| Formula | Symmetry | Case | Functional | Calculated Eg (direct) [eV] |
|---|---|---|---|---|
| urea phase IV (CH4N2O) | - | at p = 2 GPa | vdW-DF3-opt2 | 5.404 |
| B3P2As | Pmm2, No. 25 | at p = 4 GPa | evGW@r2SCAN | 2.011 |
| C8H26Ga2N4 | P-1, No. 2 | - | HISS | 5.564 |
| Ba2PbWO6 | C2/m, No. 12 | - | DD-r2SCANH | 3.457 |